Computed values

B3N2P [Imm2]; PBE; volume per atom 7.8 Å3/atom
CrMoO6, two-dimensional (2D) nanosheet, +0.5% biaxial strain in its plane; HSE06; calculated bandgap 2.49 eV
Tl3AsSe2S [Cm], -0.8% uniaxial strain along [001]; PET-OMAD-S (machine-learned potential); volume per atom 27.0 Å3/atom
ordered Mg0.5Zn0.5O [P4/mmm], -4.5% uniaxial strain along [100], other dimensions held; LDA; calculated bandgap 1.87 eV [measured: Mg0.5Zn0.5O (alloy): band gap = 4.5 eV (film)]